Calculated properties

Compound	Space group	Method	Result
BiSbO3	Pnnm	r²SCAN+rVV10	layer thickness between outermost nuclei 4.55 Å; layer spacing in the crystal 7.10 Å; shortest contact between layers 3.22 Å
NiAl2Se4	R-3m	r²SCAN+rVV10	layer thickness between outermost nuclei 9.37 Å; layer strain when freed 0.0 %; layer spacing in the crystal 12.73 Å; shortest contact between layers 4.01 Å
SnGe2F8	C2/m	r²SCAN+rVV10	layer thickness between outermost nuclei 2.76 Å; layer spacing in the crystal 4.93 Å; shortest contact between layers 2.94 Å
orthorhombic Ag2Sr5N	Fmmm, #69	r²SCAN+rVV10	layer thickness between outermost nuclei 3.68 Å; layer spacing in the crystal 6.78 Å; shortest contact between layers 4.11 Å
trigonal HfTeSe	P3m1, #156	r²SCAN+rVV10	layer thickness between outermost nuclei 3.29 Å; layer strain when freed 0.0 %; layer spacing in the crystal 6.51 Å; shortest contact between layers 3.92 Å
monoclinic ordered Hf0.5Zr0.5S3	Pm, #6	r²SCAN+rVV10	layer thickness between outermost nuclei 5.89 Å; layer strain when freed 0.0 %; layer spacing in the crystal 8.93 Å; shortest contact between layers 3.63 Å
CoPt3Te8	C2/m	r²SCAN+rVV10	layer thickness between outermost nuclei 2.91 Å; layer strain when freed -3.2 %; layer spacing in the crystal 5.33 Å; shortest contact between layers 3.46 Å
triclinic AmS2I2	P-1, #2	r²SCAN+rVV10	layer thickness between outermost nuclei 4.12 Å; layer spacing in the crystal 6.89 Å; shortest contact between layers 3.67 Å